Formula & Symmetry & Functional & Result \\
\hline
Fe1 I1 Th1 & P-3m1, No. 164 & r2SCAN+rVV10 & calculated band-gap energy (incl. SOC) 0.00 eV \\
C26H24N2O6 & P-1, No. 2 & r2SCAN+rVV10 & ⟨q_Bader⟩(C) 0.17 e; ⟨q_Bader⟩(H) 0.13 e; ⟨q_Bader⟩(O) -1.02 e; ⟨q_Bader⟩(N) -0.71 e \\